When Mg incorporated on the Dy sublattice (Mg_Dy) in monoclinic dysprosium oxide (Wyckoff 4i, x = 0.47, y = 0, z = 0.19, growth conditions giving the defect its lowest formation energy) is calculated with r2SCAN with HSE06 band edges, the midgap formation energy is -0.06 eV.
We ran r2SCAN+rVV10 on CsHgGeSe3 in C2/m, monoclinic and found that its minimum germanium–selenium bond distance d_min is 2.31 Å, its minimum mercury–selenium bond distance d_min is 2.52 Å and its minimum cesium–selenium bond distance d_min is 3.50 Å.
We ran r2SCAN+U on the (100) face of BaCrF4 in I4/mcm, tetragonal (terminated by 2 F, with BaCr beneath) and found that its surface energy per unit area is 0.5 J/m2.
We ran r2SCAN on a neutral N vacancy (V_N) in Al7C3N3 in P63mc, hexagonal (2b site (1/3, 2/3, 0.98), N-rich conditions) and found that its defect formation energy (no ionic relaxation) is 5.03 eV.
When the (101) face of LaCuAl3 in I4mm, tetragonal (terminated by a half-occupied layer of La, with Al and Cu beneath and, on the other side, terminated by a half-occupied layer of La, with Al and Al beneath) is calculated with r2SCAN, the mean surface energy γ is 1.49 J/m2 and the mean tensile surface stress averaged over in-plane directions is 0.9 N/m.
When the H interstitial (H_i) in ordered Mg0.25Hg0.25Zn0.5Se in I-42m, tetragonal (optimal growth conditions for forming the defect) is calculated with r2SCAN+rVV10 with HSE06 band edges, the energy of formation for net charge +1 with the electron chemical potential at the VBM is 0.46 eV and the energy of formation for net charge -1 with the electron chemical potential at the VBM is 3.69 eV.
We ran r2SCAN on the (10-14) face of Li3SrMnN3 in R-3, rhombohedral (terminated by Li (out of LiN), with N (out of LiN) and Li beneath) and found that its computed forbidden gap width at the crystal surface is 0.82 eV.
When F incorporated on the S sublattice (F_S) in AgBiSCl2 in Cmcm, orthorhombic is calculated with r2SCAN with HSE06 band edges, the number of unpaired electrons per defect of charge +1 is 0.00, the number of unpaired electrons per defect of charge 0 is 1 and the number of unpaired electrons per defect of charge -1 is 0.00.
We ran HSE06 on the (101) face of PtP2O6 in Pmna, orthorhombic (terminated by a half-occupied layer of O, with O and P beneath, from the bulk band edges) and found that its EA is 4.5 eV.
We ran r2SCAN+rVV10 on the (001) face of NH4Sn(SO4)F in P21/c, monoclinic (terminated by HO (out of HO2), with O, NS (out of NHS), H (out of NHS), O, 2 H, F, O (out of HO2), Sn, Sn, HO2, F, O, 2 H, O, NHS, NHS, O, 2 H, O, F, HO2 and Sn beneath) and found that its computed forbidden gap width at the crystal surface is 2.60 eV.
When Pb incorporated on the Bi sublattice (Pb_Bi) in ordered Bi2Se1.5S1.5 in Pmc21, orthorhombic (at (0, 0.09, 0) on Wyckoff site 2a, growth optimized to form this defect) is calculated with r2SCAN+rVV10 with HSE06 band edges, the energy of formation for net charge +1 with the electron chemical potential at the VBM is 0.41 eV and the energy of formation for net charge -1 with the electron chemical potential at the VBM is 0.98 eV.
We ran r2SCAN+rVV10 with HSE06 band edges on Sn on Sb's site in wurtzite GaSb in P63mc (in the growth that favours it most) and found that its midgap formation energy is 0.01 eV.